With HSE06, we obtain for F-43m CdTe(110) on P-4m2 InGaSb2(100) [zincblende (110)], fit 3 (remark: this method missed its lab check) a valence band discontinuity ΔE_v (positive if higher in CdTe) of -0.85 eV and a conduction band discontinuity ΔE_c (positive if higher in CdTe) of 0.34 eV.

With HSE06, we obtain for CuInS₂(101) grown on AgAlS₂(101), coincidence cell 2 (remark: this method missed its lab check) a valence band discontinuity ΔE_v (positive if higher in CuInS₂) of 0.96 eV and a conduction band discontinuity ΔE_c (positive if higher in CuInS₂) of -1.03 eV.

Calculations on Fm-3m RbH(100) on P-4m2 CdZnTe2(001) [zincblende (100)] with r2SCAN+rVV10 with HSE06 band edges yield a valence band discontinuity ΔE_v (positive if higher in RbH) of -1.03 eV and a conduction band discontinuity ΔE_c (positive if higher in RbH) of 1.34 eV.

With r2SCAN+rVV10 with HSE06 band edges, we obtain for SrTa₂O₆(100) grown on YScO₃(001) a valence band discontinuity ΔE_v (positive if higher in SrTa₂O₆) of -0.75 eV and a conduction band discontinuity ΔE_c (positive if higher in SrTa₂O₆) of -2.25 eV.

With r2SCAN+rVV10 with HSE06 band edges, we obtain for Ba₂MgWO₆(100) grown on Si(100) a valence band discontinuity ΔE_v (positive if higher in Ba₂MgWO₆) of -3.04 eV and a conduction band discontinuity ΔE_c (positive if higher in Ba₂MgWO₆) of 0.14 eV.

Calculations on Gd₂Ti₂O₇(110) grown on GaAs(110) with r2SCAN+rVV10 with HSE06 band edges (remark: 4f levels left out) yield a valence band discontinuity ΔE_v (positive if higher in Gd₂Ti₂O₇) of -3.26 eV and a conduction band discontinuity ΔE_c (positive if higher in Gd₂Ti₂O₇) of -0.08 eV.

Calculations on BaBiO₃(10-1) grown on ZnGa₂O₄(110) with r2SCAN+rVV10 with HSE06 band edges yield a valence band discontinuity ΔE_v (positive if higher in BaBiO₃) of 2.07 eV and a conduction band discontinuity ΔE_c (positive if higher in BaBiO₃) of -1.76 eV.

With r2SCAN+rVV10 with HSE06 band edges, we obtain for AlP(110) grown on CuGaS₂(110) a valence band discontinuity ΔE_v (positive if higher in AlP) of -0.11 eV.

With HSE06, we obtain for CdZnTe₂(100) [zincblende (110)] grown on HgCdTe₂(100) [zincblende (110)], coincidence cell 3 (remark: not checked against measurements) a valence band discontinuity ΔE_v (positive if higher in CdZnTe₂) of -0.13 eV and a conduction band discontinuity ΔE_c (positive if higher in CdZnTe₂) of 0.95 eV.

With r2SCAN+rVV10 with HSE06 band edges, we obtain for P4mm PbTiO3(210) on Fm-3m CsF(100) a valence band discontinuity ΔE_v (positive if higher in PbTiO₃) of 2.19 eV and a conduction band discontinuity ΔE_c (positive if higher in PbTiO₃) of -2.30 eV.

Calculations on Ba₂PdF₆(100) grown on ZnGa₂O₄(100) with r2SCAN+rVV10 with HSE06 band edges yield a valence band discontinuity ΔE_v (positive if higher in Ba₂PdF₆) of 0.39 eV and a conduction band discontinuity ΔE_c (positive if higher in Ba₂PdF₆) of -0.01 eV.

Calculations on Fm-3m ZrO2(111) on R-3m GaGeTe(0001) with r2SCAN+rVV10 with HSE06 band edges yield a valence band discontinuity ΔE_v (positive if higher in ZrO₂) of -3.33 eV and a conduction band discontinuity ΔE_c (positive if higher in ZrO₂) of 0.86 eV.

Calculations on F-43m AlAs(110) on I-42d CdGeAs2(100) with r2SCAN+rVV10 with HSE06 band edges yield a valence band discontinuity ΔE_v (positive if higher in AlAs) of -0.45 eV and a conduction band discontinuity ΔE_c (positive if higher in AlAs) of 1.07 eV.

With HSE06, we obtain for InP(110) grown on Ge(110) a valence band discontinuity ΔE_v (positive if higher in InP) of -0.86 eV. Measurements on the interface of Ge with InP find a valence band offset of 0.64 eV (Ge's edge is the higher, photoemission).

Calculations on I-42d CuGaTe2(110) on I-42d CuAlTe2(110), fit 3 with r2SCAN+rVV10 with HSE06 band edges (remark: this method missed its lab check) yield a valence band discontinuity ΔE_v (positive if higher in CuGaTe₂) of 0.31 eV and a conduction band discontinuity ΔE_c (positive if higher in CuGaTe₂) of -0.60 eV.

Calculations on Ge₂Sb₂Te₅(0001) grown on TbAsO₄(100) with r2SCAN+rVV10 with HSE06 band edges (remark: 4f levels left out) yield a valence band discontinuity ΔE_v (positive if higher in Ge₂Sb₂Te₅) of 4.26 eV and a conduction band discontinuity ΔE_c (positive if higher in Ge₂Sb₂Te₅) of -1.41 eV.

Calculations on ZnGeP₂(110) grown on SrMg₂As₂(0001) with r2SCAN+rVV10 with HSE06 band edges yield a valence band discontinuity ΔE_v (positive if higher in ZnGeP₂) of -0.12 eV and a conduction band discontinuity ΔE_c (positive if higher in ZnGeP₂) of -0.12 eV.

Calculations on AlP(110) grown on AgAlS₂(110), coincidence cell 2 with r2SCAN+rVV10 with dielectric-dependent hybrid r2SCAN band edges (remark: this method missed its lab check) yield a valence band discontinuity ΔE_v (positive if higher in AlP) of 0.46 eV and a conduction band discontinuity ΔE_c (positive if higher in AlP) of -0.80 eV.

With r2SCAN+rVV10 with HSE06 band edges, we obtain for SrZn₂P₂(0001) grown on tetragonal HfO₂(101) a valence band discontinuity ΔE_v (positive if higher in SrZn₂P₂) of 3.55 eV and a conduction band discontinuity ΔE_c (positive if higher in SrZn₂P₂) of -1.31 eV.

With r2SCAN+rVV10 with dielectric-dependent hybrid r2SCAN band edges, we obtain for F-43m CdS(100) on P-4m2 AlInP2(001) [zincblende (100)], fit 4 (remark: not checked against measurements) a valence band discontinuity ΔE_v (positive if higher in CdS) of -0.82 eV and a conduction band discontinuity ΔE_c (positive if higher in CdS) of -0.59 eV.

Calculations on AgInO₂(11-20) grown on NiBr₂(0001) with r2SCAN+rVV10 with HSE06 band edges yield a valence band discontinuity ΔE_v (positive if higher in AgInO₂) of 1.35 eV and a conduction band discontinuity ΔE_c (positive if higher in AgInO₂) of -0.31 eV.

Calculations on R-3m LiCoO2(10-14) on F-43m BN(110) with r2SCAN+rVV10 with HSE06 band edges yield a valence band discontinuity ΔE_v (positive if higher in LiCoO₂) of 0.15 eV and a conduction band discontinuity ΔE_c (positive if higher in LiCoO₂) of -1.39 eV.

Calculations on Cmc21 Mg2PN3(100) on F-43m ZnTe(110) with r2SCAN+rVV10 with HSE06 band edges yield a valence band discontinuity ΔE_v (positive if higher in Mg₂PN₃) of -0.01 eV and a conduction band discontinuity ΔE_c (positive if higher in Mg₂PN₃) of 3.10 eV.

Calculations on F-43m HfPdSn(110) on Fm-3m CaF2(110) with r2SCAN+rVV10 with HSE06 band edges yield a valence band discontinuity ΔE_v (positive if higher in HfPdSn) of 6.77 eV and a conduction band discontinuity ΔE_c (positive if higher in HfPdSn) of -2.14 eV.

Calculations on Ga₂Te₅(101) grown on AlP(110) with r2SCAN+rVV10 with HSE06 band edges yield a valence band discontinuity ΔE_v (positive if higher in Ga₂Te₅) of 0.61 eV and a conduction band discontinuity ΔE_c (positive if higher in Ga₂Te₅) of -0.16 eV.

With r2SCAN+rVV10 with HSE06 band edges, we obtain for tetragonal HfO₂(100) grown on Mg₃BN₃(10-10) a valence band discontinuity ΔE_v (positive if higher in HfO₂) of -2.11 eV and a conduction band discontinuity ΔE_c (positive if higher in HfO₂) of 1.61 eV.

Calculations on AlSb(110) grown on SrBi₂O₄(100) with r2SCAN+rVV10 with HSE06 band edges yield a valence band discontinuity ΔE_v (positive if higher in AlSb) of 3.39 eV and a conduction band discontinuity ΔE_c (positive if higher in AlSb) of 1.41 eV.

With r2SCAN+rVV10 with HSE06 band edges, we obtain for F-43m BP(110) on P-4m2 AlInP2(112) [zincblende (110)] a valence band discontinuity ΔE_v (positive if higher in BP) of 0.42 eV and a conduction band discontinuity ΔE_c (positive if higher in BP) of 0.19 eV.

Calculations on AgScO₂(01-12) grown on ZnTe(110) with r2SCAN+rVV10 with HSE06 band edges yield a valence band discontinuity ΔE_v (positive if higher in AgScO₂) of -1.57 eV and a conduction band discontinuity ΔE_c (positive if higher in AgScO₂) of -0.08 eV.

With r2SCAN+rVV10 with HSE06 band edges, we obtain for Cu₂ZnSiTe₄(001) grown on LaSF(001) a valence band discontinuity ΔE_v (positive if higher in Cu₂ZnSiTe₄) of 2.19 eV and a conduction band discontinuity ΔE_c (positive if higher in Cu₂ZnSiTe₄) of 0.72 eV.

Calculations on Pm-3m SrTiO3(100) on P63/mmc WS2(0001) with r2SCAN+rVV10 with HSE06 band edges yield a valence band discontinuity ΔE_v (positive if higher in SrTiO₃) of -1.45 eV and a conduction band discontinuity ΔE_c (positive if higher in SrTiO₃) of 0.38 eV.

With r2SCAN+rVV10 with HSE06 band edges, we obtain for InF₃(01-12) grown on ferroelectric orthorhombic ZrO₂(210) a valence band discontinuity ΔE_v (positive if higher in InF₃) of -2.93 eV and a conduction band discontinuity ΔE_c (positive if higher in InF₃) of -2.00 eV.